Simulation summary

Compound	Symmetry	Case	Functional	Remark	Energy relative to the P4/mmm structure [meV/atom]
CuIn	Pm3̄m	-	WC	doubtful: it includes the strain energy of another functional's geometry	8.24
O₆SnSr₂Ti	Fm3̄m	-	LDA	doubtful: it includes the strain energy of another functional's geometry	-9.77
AuIn	Fm-3m	-	PET-OMat-S (machine-learned potential)	-	-70.02
ordered BaZr₀.₅Ti₀.₅O₃	P4/mmm	space group Pmm2 prior to optimization	r2SCAN	-	0.00
Pb2ZrTiO6	R3m	-	rSCAN	doubtful: it includes the strain energy of another functional's geometry	-42.95
BiNaS₂	R3̄m	-	r2SCAN+D3(BJ)	doubtful: it includes the strain energy of another functional's geometry	-86.70
IrRu	R3̄m	-	MACE-MPA-0 (machine-learned potential)	-	20.54
ordered SrZr₀.₅Ti₀.₅O₃	Fm3̄m	-	PBEsol	-	-13.76
TiW	R3̄m	-	r2SCAN	doubtful: it includes the strain energy of another functional's geometry	151.2
PbSn	R3̄m	initial space group R3m	r2SCAN+rVV10	-	-0.85
CuH₂Li	P6₃/mmc	-	MACE-MPA-0 (machine-learned potential)	-	117.0